{"compound": "SiO2(101) (α-cristobalite, 4.9 single silanols/nm²)", "system": "band of the antisymmetric C-H stretch of CH3 bonded to Al (6 modes per cell) at the reacting site after the step O-SiMe3* + [AlMe2(OiPr)]2 → O-Al2Me3(OiPr)2* + SiMe4 (earlier: SiMe3(NMe2) binds at O-H and loses NMe2 as HNMe2), computational cell 1.6 nm² in area", "method": "GGA-PBEsol", "remark": "not checked against measurements; the product may have lower forms", "surface-normal component of the infrared intensity per cell [km/mol]": 6.4}